Calculations on KLiS [P4/nmm] with DFT (r2SCAN) yield a crystal density of 2.01 g/cm^3, a decomposition energy (negative if stable) of -41 meV atom⁻¹ and an atomization energy per atom of 3.22 eV atom⁻¹. With DFT (r2SCAN), we obtain for ZnHf<sub>2</sub>C [No. 194] a crystal density of 11.07 g/cm^3, a decomposition energy (negative if stable) of 99 meV atom⁻¹, an atomization energy per atom of 6.06 eV atom⁻¹ and a total density of states (TDOS) at E<sub>F</sub> of 0.43 per eV per atom. With DFT (r2SCAN), we obtain for Rh<sub>3</sub>Co<sub>2</sub>Ca<sub>2</sub>B<sub>4</sub> [No. 69] a crystal density of 6.59 g/cm^3, a decomposition energy (negative if stable) of 33 meV atom⁻¹, an atomization energy per atom of 5.48 eV atom⁻¹ and a total density of states (TDOS) at E<sub>F</sub> of 0.38 per eV per atom. Calculations on GaLiS<sub>2</sub> [No. 33] with DFT (r2SCAN) yield a crystal density of 2.91 g/cm^3, a decomposition energy (negative if stable) of -103 meV atom⁻¹ and an atomization energy per atom of 3.77 eV atom⁻¹. Measurements on GaLiS2 (Pna21) find a density of 2.94 g/cm³ (calculated X-ray density). With DFT (r2SCAN), we obtain for TlMgF3 [Pm-3m] a crystal density of 6.98 g/cm^3, a decomposition energy (negative if stable) of -1 meV atom⁻¹ and an atomization energy per atom of 4.36 eV atom⁻¹. With DFT (r2SCAN), we obtain for alpha-Li<sub>3</sub>N a crystal density of 1.33 g/cm^3 and an atomization energy per atom of 2.83 eV atom⁻¹. Experimentally, it has a density of 1.27 g/cm³. With DFT (r2SCAN), we obtain for BaTe2O6 [Cmcm] a crystal density of 6.12 g/cm^3, a decomposition energy (negative if stable) of -21 meV atom⁻¹ and an atomization energy per atom of 4.30 eV atom⁻¹. Calculations on AlSrIO<sub>6</sub> [No. 163] with DFT (r2SCAN) yield a crystal density of 4.71 g/cm^3, a decomposition energy (negative if stable) of -64 meV atom⁻¹ and an atomization energy per atom of 4.59 eV atom⁻¹. With r²SCAN+rVV10, we obtain for TaCuF<sub>6</sub> [No. 132] a crystal density of 6.05 g/cm^3, a decomposition energy (negative if stable) of 81 meV atom⁻¹ and an atomization energy per atom of 5.12 eV atom⁻¹. Calculations on OsMn [No. 187] with DFT (r2SCAN) yield a crystal density of 14.90 g/cm^3, a decomposition energy (negative if stable) of 115 meV atom⁻¹, an atomization energy per atom of 5.67 eV atom⁻¹ and a total density of states (TDOS) at E<sub>F</sub> of 0.75 per eV per atom. Calculations on ScBC [No. 63] with DFT (r2SCAN) yield a crystal density of 3.48 g/cm^3, a decomposition energy (negative if stable) of 80 meV atom⁻¹, an atomization energy per atom of 6.57 eV atom⁻¹ and a total density of states (TDOS) at E<sub>F</sub> of 0.17 per eV per atom. With DFT (r2SCAN), we obtain for Au<sub>3</sub>AsSe<sub>4</sub> [No. 31] a crystal density of 8.07 g/cm^3, a decomposition energy (negative if stable) of 177 meV atom⁻¹, an atomization energy per atom of 2.85 eV atom⁻¹ and a total density of states (TDOS) at E<sub>F</sub> of 0.22 per eV per atom. Calculations on Ag<sub>3</sub>F<sub>5</sub> [No. 11] with DFT (r2SCAN) yield a crystal density of 6.10 g/cm^3, a decomposition energy (negative if stable) of 32 meV atom⁻¹ and an atomization energy per atom of 2.87 eV atom⁻¹. Calculations on In2Te [Pnma] with r²SCAN+rVV10 yield a crystal density of 6.14 g/cm^3, a decomposition energy (negative if stable) of 116 meV atom⁻¹, an atomization energy per atom of 2.78 eV atom⁻¹ and a total density of states (TDOS) at E<sub>F</sub> of 0.21 per eV per atom. When In2Te (phase not stated) is measured, the density is 6.47 g/cm³. Calculations on Ta<sub>2</sub>Sr<sub>3</sub>O<sub>7</sub> [No. 139] with DFT (r2SCAN) yield a crystal density of 7.31 g/cm^3, a decomposition energy (negative if stable) of 78 meV atom⁻¹, an atomization energy per atom of 6.53 eV atom⁻¹ and a total density of states (TDOS) at E<sub>F</sub> of 0.20 per eV per atom. With DFT (r2SCAN), we obtain for BaSiO<sub>3</sub> [No. 14] a crystal density of 4.59 g/cm^3, a decomposition energy (negative if stable) of 25 meV atom⁻¹ and an atomization energy per atom of 6.26 eV atom⁻¹. Experimentally, BaSiO3 (P212121) has a density of 4.4 g/cm³. Calculations on CdNi<sub>4</sub> [No. 87] with DFT (r2SCAN) yield a crystal density of 9.47 g/cm^3, a decomposition energy (negative if stable) of 137 meV atom⁻¹, an atomization energy per atom of 3.81 eV atom⁻¹ and a total density of states (TDOS) at E<sub>F</sub> of 1.00 per eV per atom. Calculations on Ga<sub>3</sub>Ba<sub>4</sub>Si [No. 25] with DFT (r2SCAN) yield a crystal density of 4.69 g/cm^3, a decomposition energy (negative if stable) of 35 meV atom⁻¹, an atomization energy per atom of 3.14 eV atom⁻¹ and a total density of states (TDOS) at E<sub>F</sub> of 0.40 per eV per atom. Calculations on InBiBa<sub>4</sub>O<sub>8</sub> [No. 65] with DFT (r2SCAN) yield a crystal density of 6.87 g/cm^3, a decomposition energy (negative if stable) of -55 meV atom⁻¹ and an atomization energy per atom of 4.89 eV atom⁻¹. With DFT (r2SCAN), we obtain for BiTi<sub>3</sub> [No. 63] (spin-restricted) a crystal density of 7.91 g/cm^3, an atomization energy per atom of 4.23 eV atom⁻¹ and a total density of states (TDOS) at E<sub>F</sub> of 1.134 per eV per atom. Calculations on Cd<sub>3</sub>Se<sub>2</sub>S [No. 9] with r²SCAN+rVV10 yield a crystal density of 5.36 g/cm^3, a decomposition energy (negative if stable) of 3 meV atom⁻¹ and an atomization energy per atom of 2.82 eV atom⁻¹. Calculations on ZnNiBa<sub>2</sub> [No. 38] with DFT (r2SCAN) yield a crystal density of 4.77 g/cm^3, a decomposition energy (negative if stable) of 80 meV atom⁻¹, an atomization energy per atom of 2.60 eV atom⁻¹ and a total density of states (TDOS) at E<sub>F</sub> of 0.69 per eV per atom. With DFT (r2SCAN), we obtain for NaGeN [No. 186] a crystal density of 4.30 g/cm^3, a decomposition energy (negative if stable) of 61 meV atom⁻¹ and an atomization energy per atom of 3.48 eV atom⁻¹. With r²SCAN+rVV10, we obtain for β-ZrNCl a crystal density of 4.50 g/cm^3, a decomposition energy (negative if stable) of -194 meV atom⁻¹ and an atomization energy per atom of 6.22 eV atom⁻¹.